First-principles data

[r2SCAN+rVV10 with HSE06 band edges] HgCdSeS (space group R3m), F on Se's site: donor level (+/0) above Ev = 0.69 eV, donor level (+/0) below Ec = 0.01 eV